formula & space group & theory & ΔE relative to the I4mm configuration [meV atom⁻¹] \\
\hline
NdLa$_{3}$Te$_{4}$Cl$_{4}$ & P$\bar{1}$, #2 & PET-OMat-S (machine-learned potential) & -0.737 \\